Simulation summary

tetragonal Mn$_{2}$AlPN$_{4}$ in I$\bar{4}$
functional: r2SCAN
mass per unit volume: 4.34 g cm⁻³
ΔE vs. competing phases: -29 meV per atom
cohesive energy: 5.02 eV per atom

Rb4Pd2PoSe2S in Pmma, (302) surface
functional: r²SCAN+rVV10
surface energy per unit area: 0.40 J/m2

orthorhombic KGa(PO$_{4}$)F in Pna2$_{1}$
functional: HSE06
calculated direct band gap: 6.46 eV
calculated band gap with SOC: 6.46 eV

tetragonal Pt$_{2}$SeS in P4$_{2}$/mcm
functional: r²SCAN+rVV10
net magnetic moment μ: 0.00 μB/atom

LiGa2 in P63/mmc
functional: r2SCAN
phonon-limited resistivity at 300 K along the most conductive direction (r2SCAN): 11.32 micro-ohm cm
ρ$_{max}$/ρ$_{min}$ over crystal directions in r2SCAN: 2.12
phonon-limited resistivity at 77 K from the Ziman formula (r2SCAN): 3.33 micro-ohm cm
temperature coefficient of the phonon-limited resistivity at 300 K in r2SCAN: 0.353 % per K
Drude mean free time of electrons at 300 K from the r2SCAN functional: 5.5 fs
ħω_p (r²SCAN): 7.11 eV

orthorhombic K$_{6}$AlAs$_{2}$ in Ibam
functional: r2SCAN
remark: the magnetic order is undecided
maximum atomic magnetic moment μ$_{max}$: 0.02 μB
saturation magnetisation μ_0M_s: 0.01 T
Fermi-level spin polarization magnitude: 10 %

tetragonal MgCdSn$_{2}$P$_{4}$ in I$\bar{4}$
functional: r²SCAN+rVV10
atomic volume: 25.0 Å³ per atom

cubic Ba$_{3}$Rh$_{2}$F$_{12}$ in Pn$\bar{3}$m
functional: r²SCAN+rVV10
mass per unit volume: 5.19 g cm⁻³
ΔE vs. competing phases: 48 meV per atom
cohesive energy: 4.80 eV per atom

trigonal SnSb$_{2}$ in P$\bar{3}$m1, (01$\bar{1}$2) surface plane
functional: r²SCAN+rVV10
surface energy per unit area: 0.49 J/m2

rhombohedral CdPdO$_{3}$ in R$\bar{3}$
functional: r²SCAN+rVV10
net magnetic moment μ: 0.00 μB/atom

orthorhombic YAg in Cmcm
functional: r2SCAN
r.m.s. velocity on the Fermi surface: 3.68 10⁵ m/s
a-axis plasma frequency: 3.66 eV
ħω_p,b: 3.41 eV
ω$_{p}$ (E ∥ c): 3.72 eV

trigonal Ti$_{3}$C$_{2}$Cl in P$\bar{3}$m1
functional: PBEsol
atomic volume: 12.1 Å³ per atom

ScRe2B4 in Immm
functional: r2SCAN
formation energy from the elements: -0.53 eV per atom

cubic NiHg$_{4}$As$_{4}$P$_{6}$ in F$\bar{4}$3m
functional: r²SCAN+rVV10
bulk modulus B: 78 GPa

cubic Y$_{3}$Au$_{3}$Bi$_{4}$ in I$\bar{4}$3d
functional: r²SCAN+rVV10
atomic volume: 25.5 Å³ per atom

tetragonal W$_{7}$GeSi$_{4}$ in P4/nmm
functional: r2SCAN
signed spin polarisation of the current (majority +, minority −): 0.00 %
minimum plasma frequency over all directions: 2.55 eV
ħω_p (largest principal component): 2.75 eV
ρλ figure of merit: 25.7 10⁻¹⁶ Ω m²
best-axis ρλ product: 23.5 10⁻¹⁶ Ω m²
highest ρλ among the transport axes: 31.7 10⁻¹⁶ Ω m²